Computed values

According to HSE, AgIn2Sn [P4mm, tetragonal] (remark: doubtful) has a mean Fermi velocity of 10.19 10⁵ m/s.